{"compound": "NiAl6 (11-20) surface", "space_group": "#166", "system": "t_film = 7.1 Å", "method": "DFT (r2SCAN)", "remark": "doubtful: it includes the strain energy of another functional's geometry", "surface energy σ [J m-2]": 1.2}
{"compound": "C54 TiGe2 (100) surface", "space_group": "#70", "system": "t_film = 3.7 Å", "method": "DFT (PBEsol)", "surface energy σ [J m-2]": 1.6}
{"compound": "WGeSi (110) surface", "space_group": "#107", "system": "t_film = 4.6 Å", "method": "PET-OMat-S (machine-learned potential)", "surface energy σ [J m-2]": 1.7}
{"compound": "PtNiGeSi (010) surface", "space_group": "#26", "system": "t_film = 11.8 Å", "method": "MACE-MPA-0 (machine-learned potential)", "surface energy σ [J m-2]": 1.5}
{"compound": "Hf2ZrC3 (10-10) surface", "space_group": "#164", "system": "t_film = 8.6 Å", "method": "SevenNet-0 (machine-learned potential)", "surface energy σ [J m-2]": 3.6}
{"compound": "MgCd2O3 (11-20) surface", "space_group": "#156", "system": "t_film = 5.2 Å", "method": "DFT (r2SCAN)", "surface energy σ [J m-2]": 1.0}
{"compound": "InGaO3 (0001) surface", "space_group": "#148", "system": "t_film = 18.8 Å", "method": "vdW-DF-C09", "remark": "doubtful: it includes the strain energy of another functional's geometry", "surface energy σ [J m-2]": 1.5}
{"compound": "MoCr2Si6 (001) surface", "space_group": "#21", "system": "t_film = 6.4 Å", "method": "DFT (PBE)", "remark": "doubtful", "surface energy σ [J m-2]": 1.9}
{"compound": "H-LaBO3 (010) surface", "space_group": "#11", "system": "t_film = 10.3 Å", "method": "CHGNet 0.3.0 (machine-learned potential)", "surface energy σ [J m-2]": 0.8}
{"compound": "Co3Ge2 (11-20) surface", "space_group": "#187", "system": "t_film = 7.7 Å", "method": "DFT (PBEsol)", "surface energy σ [J m-2]": 1.7}
{"compound": "Ga3AsSb2 (010) surface", "space_group": "#44", "system": "t_film = 12.9 Å", "method": "DFT (PBE)", "surface energy σ [J m-2]": 0.4}
{"compound": "NbC (10-10) surface", "space_group": "#194", "system": "t_film = 10.8 Å", "method": "DFT (r2SCAN)", "surface energy σ [J m-2]": 2.6, "experiment": "NbC (Fm-3m): mean surface energy = 2.35 J/m²"}
{"compound": "HfPdSi (010) surface", "space_group": "#62", "system": "t_film = 5.8 Å", "method": "DFT (PBE)", "surface energy σ [J m-2]": 2.2}
{"compound": "RuCoSi4 (110) surface", "space_group": "#12", "system": "t_film = 3.6 Å", "method": "MACE-MPA-0 (machine-learned potential)", "surface energy σ [J m-2]": 1.7}
{"compound": "HgZnSSe (11-20) surface", "space_group": "#156", "system": "t_film = 8.0 Å", "method": "r2SCAN+D3(BJ)", "remark": "doubtful: it includes the strain energy of another functional's geometry", "surface energy σ [J m-2]": 0.3}
{"compound": "Mn3Sn (0001) surface", "space_group": "#194", "system": "t_film = 4.3 Å", "method": "CHGNet 0.3.0 (machine-learned potential)", "surface energy σ [J m-2]": 1.2}
{"compound": "ZnGeN2 (11-20) surface", "space_group": "#160", "system": "t_film = 9.7 Å", "method": "PET-OMat-S+D3(BJ) (machine-learned potential)", "surface energy σ [J m-2]": 1.5}
{"compound": "Cd2As3I (001) surface", "space_group": "#15", "system": "t_film = 15.6 Å", "method": "DFT (PBEsol)", "surface energy σ [J m-2]": 0.6}
{"compound": "Al3PAsSb (010) surface", "space_group": "#8", "system": "t_film = 8.2 Å", "method": "DFT (PBEsol)", "surface energy σ [J m-2]": 0.7}
{"compound": "SnSi5C2", "space_group": "Cm", "system": "(010) surface, 3.6 Å film", "method": "PET-OMAD-S (machine-learned potential)", "surface energy σ [J m-2]": 1.0}
{"compound": "TaW (100) surface", "space_group": "#65", "system": "t_film = 6.5 Å", "method": "DFT (r2SCAN)", "remark": "doubtful: it includes the strain energy of another functional's geometry", "surface energy σ [J m-2]": 3.8}
{"compound": "Cu2HgZn", "space_group": "Pmmm", "system": "(110) surface, 6.4 Å film", "method": "DFT (PBE)", "remark": "doubtful: it includes the strain energy of another functional's geometry", "surface energy σ [J m-2]": 0.6}
{"compound": "altaite (PbTe)", "system": "(001) surface, t_film = 16.4 Å", "method": "RPBE", "remark": "doubtful: it includes the strain energy of another functional's geometry", "surface energy σ [J m-2]": 0.1}
{"compound": "ε-Ag3Sn (100) surface", "space_group": "#59", "system": "t_film = 7.3 Å", "method": "PET-MAD-S 1.6 (machine-learned potential)", "surface energy σ [J m-2]": 0.7}